HSE06+D3(BJ) run on InGaS2 (R3m) finished: computed band gap = 1.9 eV
HSE06 run on InAlN₂ (R-3m, rhombohedral), -0.8% equibiaxial strain in (11-20) finished: computed band gap = 3.2 eV [experiment: Al0.5In0.5N (alloy, wurtzite, P63mc): optical gap 2.56 eV (film, sputtered on sapphire, degenerate n-type 10^20-10^21 cm-3, Burstein-Moss shifted)]